| Crystal | Symmetry | Case | Functional | Work function [eV] |
|---|---|---|---|---|
| cubic CrNi27Si26 | Pm-3m, #221 | (110) surface | DFT-PBEsol | 4.79 |
| cubic LiPd3 | Pm-3m, #221 | (110) surface | DFT-r2SCAN | 4.51 |
| hexagonal SrIn3 | P6_3/mmc, #194 | (10-12) surface | r2SCAN+rVV10 | 3.46 |
| ScNiCu | Cmcm | (011) surface, no spin | DFT-r2SCAN | 3.65 |